[r2SCAN on r2SCAN+rVV10 geometries] Al2O3(0001) (α phase, clean surface), surface Al atom (bonded to 3 O, and to Cl of the adsorbate; 0.3 Å above the adsorbate-free surface's top heavy atom; one of 3 alike) beside reacted SnCl4 (split into Cl3Sn (on Al and O) and Cl (on Al)), coverage 0.73 per nm² (remark: other products may be lower): ground-state Bader charge of Al = 2.46 e, Bader charge on core-ionised Al, counting the hole's positive charge = 2.87 e